First-principles data

When hexagonal GaN(10-10) grown on orthorhombic PdF4(010) is calculated with r²SCAN+rVV10, the shortest distance across is 1.45 Å.
We ran r²SCAN+rVV10 on orthorhombic Cu3Sn(021) grown on antiperovskite Na3OCl(100) and found that its shortest distance across is 1.96 Å and its interface dipole is 2.44 eV.